tetragonal BaCuTeF in P4/nmm / DFT-r2SCAN / crystal density 6.27 g/cm^3 / signed distance to the hull of all other phases (positive above) -10 meV/atom / E_coh per atom 4.41 eV atom⁻¹
SrAl2S4 in P21/c / DFT-r2SCAN / crystal density 2.50 g/cm^3 / signed distance to the hull of all other phases (positive above) 67 meV/atom / E_coh per atom 4.61 eV atom⁻¹
CaSn(BO3)2 in R-3 / r2SCAN+rVV10 / crystal density 4.21 g/cm^3 / signed distance to the hull of all other phases (positive above) -15 meV/atom / E_coh per atom 6.22 eV atom⁻¹; vs expt.: density = 4.2 g/cm³ (nordenskioldine, dolomite type, measured specific gravity)
monoclinic BeGa2I4 in P21/c / r2SCAN+rVV10 / crystal density 4.59 g/cm^3 / E_coh per atom 2.68 eV atom⁻¹
orthorhombic SrNiC2 in Amm2 / DFT-r2SCAN / crystal density 5.04 g/cm^3 / signed distance to the hull of all other phases (positive above) -48 meV/atom / E_coh per atom 5.61 eV atom⁻¹
PbVO3Cl in Pca21, no spin / r2SCAN+rVV10 / crystal density 6.26 g/cm^3 / E_coh per atom 5.08 eV atom⁻¹
cubic Ca2IrIn in Fm-3m / DFT-PBE / crystal density 6.86 g/cm^3 / signed distance to the hull of all other phases (positive above) 208 meV/atom / E_coh per atom 3.60 eV atom⁻¹ / electronic DOS g(EF) 0.62 per eV per atom
orthorhombic tungsten diphosphide in Cmc21 / r2SCAN+rVV10 / crystal density 9.26 g/cm^3 / signed distance to the hull of all other phases (positive above) -51 meV/atom / E_coh per atom 5.59 eV atom⁻¹ / electronic DOS g(EF) 0.18 per eV per atom; vs expt.: density = 9.17 g/cm³ (MoP2 type)
orthorhombic PdAuSn2 in Pmma / DFT-r2SCAN / crystal density 10.48 g/cm^3 / signed distance to the hull of all other phases (positive above) 14 meV/atom / E_coh per atom 3.79 eV atom⁻¹ / electronic DOS g(EF) 0.35 per eV per atom
Ti3CuAl8 in P4/mmm / DFT-r2SCAN / crystal density 3.87 g/cm^3 / E_coh per atom 4.32 eV atom⁻¹ / electronic DOS g(EF) 0.37 per eV per atom
orthorhombic LuNiSi3 in Cmmm / DFT-r2SCAN / crystal density 6.76 g/cm^3 / E_coh per atom 5.27 eV atom⁻¹ / electronic DOS g(EF) 0.225 per eV per atom
hexagonal Ba2Ni2Br in P-6m2 / DFT-r2SCAN / crystal density 5.53 g/cm^3 / signed distance to the hull of all other phases (positive above) 6 meV/atom / E_coh per atom 3.71 eV atom⁻¹ / electronic DOS g(EF) 0.27 per eV per atom
rhombohedral Cs3YI6 in R-3 / r2SCAN+rVV10 / crystal density 3.95 g/cm^3 / signed distance to the hull of all other phases (positive above) 57 meV/atom / E_coh per atom 3.24 eV atom⁻¹
ScIrAs in F-43m / DFT-PBE / crystal density 9.05 g/cm^3 / signed distance to the hull of all other phases (positive above) 172 meV/atom / E_coh per atom 5.60 eV atom⁻¹ / electronic DOS g(EF) 0.85 per eV per atom
orthorhombic strontium hydroxide in Pnma / DFT-r2SCAN / crystal density 3.47 g/cm^3 / signed distance to the hull of all other phases (positive above) -53 meV/atom / E_coh per atom 4.40 eV atom⁻¹
3R-niobium diselenide in R3m / optB86b-vdW / crystal density 6.36 g/cm^3 / signed distance to the hull of all other phases (positive above) -30 meV/atom / electronic DOS g(EF) 0.95 per eV per atom; vs expt.: NbSe2 (P63/mmc): density = 6.3 g/cm³